First-principles data

compound, symmetry, system, theory, remark, result
Ti₂NbSn, "Ama2, No. 40", -, PET-OMat-S (machine-learned potential), -, lowest optical phonon at the zone centre (negative if imaginary) 83.76 cm⁻¹
SiGe₅N₈, "Pm, No. 6", "neutral Ge-site vacancy (VGe) (site 3 of 5), supercell size: 28 atoms, reference: pure elements", LDA, doubtful: it includes the strain energy of another functional's geometry, formation energy 10.3 eV
NaLiAg4Cl6, Cmmm, -, PET-OMat-S+D3(BJ) (machine-learned potential), -, bulk modulus 43 GPa
SrMn2F6, P-31m, "(10-11) surface, 14.0 Å film", PBEsol, -, magnetic moment 1.1 μB/atom
tau-Co₂₃B₆, -, "Co-site Si (SiCo) (next to 3 B), site fraction 1/23", PBEsol+DMFT, -, largest lasting moment of a d shell in the paramagnet 1.286 μB; largest instantaneous moment of a d shell 1.794 μB
MgNbPt₂(110) slab, "P4/mmm, No. 123", d_slab = 10.1 Å, MS-PBEl, -, work function 4.4 eV
ScInGa₂N₄(010) slab, "C2/m, No. 12", d_slab = 6.3 Å, HSE06, -, electron affinity 3.7 eV
RbAuS₂O₈, "P1̄, No. 2", "neutral Au interstitial (Auᵢ), supercell size: 36 atoms, reference: pure elements", PBEsol, -, formation energy 2.0 eV
Sc2Ir3Sn2, R3m, "neutral Ir vacancy (site 3 of 3), 28-atom cell", LDA, -, density of states within about 0.4 eV of the Fermi level 0.458 states/eV per atom
BaSrY₂O₅, "Cm, No. 8", -, PBEsol, -, formation energy -3.2 eV/atom
Ba₂CoN₂(010) slab, "C2/m, No. 12", d_slab = 8.4 Å, r2SCAN, doubtful: the cell isn't fully relaxed, work function 2.5 eV
Cd₃ZnO₄, "Pmn2₁, No. 31", "Zn-site Au (AuZn), site fraction 1/4", PBEsol, -, lattice constant a 7.187 Å; lattice constant b 6.090 Å; lattice constant c 5.494 Å; mean distance from the doped site to its 4 nearest neighbours 2.216 Å; change in volume per atom 0.980 %
CdHgOSe(100) slab, "Pca2₁, No. 29", d_slab = 10.0 Å, HSE12s+SOC, -, calculated band gap 1.1 eV
Sc4InGa3N8, P3m1, "neutral N vacancy (site 7 of 8), 48-atom cell, from the pure elements", HSE06, doubtful: it includes the strain energy of another functional's geometry, formation energy 3.4 eV
AuAsO₄(100) slab, "I4̄, No. 82", d_slab = 6.0 Å, HSE06, -, electron affinity 5.5 eV
beta-strontium orthosilicate, "P2₁/c, No. 14", "Sr-site Rh (RhSr) (17-fold site), site fraction 1/8", PBEsol+SOC, -, calculated gap between filled and empty levels 0.248 eV
SrIn₂SnO₆, "R3, No. 146", "neutral antisite In on the Sn sublattice (InSn), supercell size: 40 atoms, reference: pure elements", TM, doubtful: it includes the strain energy of another functional's geometry, formation energy 2.4 eV
TiPdZnAl(110) slab, "F4̄3m, No. 216", d_slab = 4.4 Å, r2SCAN+SOC, -, density of states within about 0.2 eV of the Fermi level 0.999 states/eV per atom
Bi₂Se₂Te, -, "Se-site S (SSe) (6-fold site) in a sheet, site fraction 1/14", LDA, doubtful, ionization potential 5.7 eV
WC-type ZrSe, "P6̄m2, No. 187", -, HSE12s, -, density of states within about 0.4 eV of the Fermi level 0.098 states/eV per atom
Au₅In, "P2/m, No. 10", -, SevenNet-0 (machine-learned potential), without LO-TO splitting, highest zone-center phonon 107 cm-1
YSc₄Pd₅(110) slab, "P4/mmm, No. 123", d_slab = 4.7 Å, PBEsol, -, calculated band gap 0.0 eV
LuCuO₃, "Pnma, No. 62", -, MACE-MPA-0 (machine-learned potential), -, formation energy -2.2 eV/atom
Hg₃STe₂(010) slab, "Cmc2₁, No. 36", d_slab = 3.8 Å, HISS, -, electron affinity 3.9 eV
Cd3SSe2, Cc, "As substituting for S, 1 in 6", HSE06, -, substitution energy 2.5 eV
AlB3N2P2, Cm, "sheet, 2 layers", HSE06+D3, doubtful, ionization potential 6.0 eV
La₂Ni₄GeP₃, "Cmm2, No. 35", "P-site Sb (SbP) (site 3 of 3), site fraction 1/9", r2SCAN, -, substitution energy 0.8 eV
Fe4GaAl5, P4/mmm, -, PBEsol+SOC, -, "density of states within about 0.2 eV of the Fermi level 0.695 states/eV per atom; largest spin moment on one atom 0.667 μB; largest orbital moment on one atom, in size 0.045 μB"
WTiSi₃C₅, "P3m1, No. 156", "neutral C-site vacancy (VC) (next to 1 Si and 3 Ti), periodic cell with 40 atoms", PBEsol, -, density of states within about 0.4 eV of the Fermi level 0.345 states/eV per atom
Fr2TlAlF6, Fm-3m, "(110) surface, 12.9 Å film", PET-MAD-S 1.6 (machine-learned potential), -, surface energy 0.3 J/m2
TiMn₄Sn, "F4̄3m, No. 216", "neutral Ti-site vacancy (VTi), periodic cell with 24 atoms", PBEsol, -, density of states within about 0.4 eV of the Fermi level 1.320 states/eV per atom; spin polarisation near the Fermi level 27.04 %; net spin moment of the cell 9.244 μB; largest spin moment on one atom 0.763 μB
BaSrCdAs₂(010) slab, "Cmc2₁, No. 36", d_slab = 8.7 Å, GW (G0W0@r2SCAN), -, calculated smallest direct gap 1.579 eV